{"compound": "V4Mo5", "space_group": "#12", "system": "neutral point defect v_V (site 1 of 2), supercell size: 36 atoms", "method": "HISS", "density of states within about 0.4 eV of the Fermi level [states/eV per atom]": 0.585}
{"compound": "KHO(010)", "space_group": "#14", "system": "9.8 Å thick film", "method": "DFT (LDA)", "remark": "doubtful: it includes the strain energy of another functional's geometry", "surface energy [J/m²]": 0.5}
{"compound": "SnPtTeS3", "space_group": "P1", "method": "DFT-HSE06", "onset of strong absorption (10 per μm) [eV]": 1.546, "reflectance at 589 nm [%]": 41.79, "refractive index at 589 nm": 3.812, "extinction coefficient at 589 nm": 1.744, "refractive index at 193 nm": 1.918, "extinction coefficient at 193 nm": 2.092}
{"compound": "Hf2Co2In", "system": "(100) film, about 7 Å thick (on the ordered crystal's own axes), with Ir for the outermost Co", "method": "DFT-r2SCAN", "density of states within about 0.2 eV of the Fermi level [states/eV per atom]": 0.690}
{"compound": "TiGa(001)", "space_group": "#141", "system": "9.6 Å thick film", "method": "SCAN+rVV10", "remark": "doubtful: it includes the strain energy of another functional's geometry", "surface energy [J/m²]": 1.8}
{"compound": "FePt4", "space_group": "#87", "method": "DFT-r2SCAN", "lattice constant a [Å]": 6.154, "lattice constant c [Å]": 3.920, "density [g/cm³]": 18.71, "mean distance to the nearest neighbour [Å]": 2.724, "mean distance from Pt to its 12 nearest neighbours [Å]": 2.761}
{"compound": "FePd2Ni5", "space_group": "I4/mmm", "method": "MACE-MPA-0 (machine-learned potential)", "volume [Å³ per atom]": 12}
{"compound": "TiNb4(110)", "space_group": "#12", "system": "13.0 Å thick film", "method": "N12", "remark": "doubtful: it includes the strain energy of another functional's geometry", "surface energy [J/m²]": 2.6}
{"compound": "Mg2Pd3Sn2", "space_group": "#160", "method": "DFT-PBEsol", "remark": "without LO-TO splitting", "top optical phonon [cm⁻¹]": 268}
{"compound": "Ca4Bi6O13", "space_group": "Amm2", "system": "neutral O vacancy (site 1 of 5), 46-atom cell, from the pure elements", "method": "BEEF-vdW", "remark": "doubtful: it includes the strain energy of another functional's geometry", "defect formation energy [eV]": 2.0}
{"compound": "Ta2AgF12", "space_group": "#2", "method": "r2SCAN+D3(BJ)", "energy of formation [eV per atom]": -3.0}
{"compound": "HfTi2Cr2N5", "space_group": "R3m", "system": "Mo substituting for Ti (site 1 of 2), 1 in 8", "method": "PET-OMat-S (machine-learned potential)", "substitution energy [eV]": 2.9}